O vacancy in low-density a-InGaZnO4 (density 4.75 g/cm³), site average, O bonded to 2×Ga + 1×Zn by DFT-r2SCAN (remark: a learned potential made the glass; not checked against measurements) → ΔE vs the average O site for the +2 charge state 0.19 eV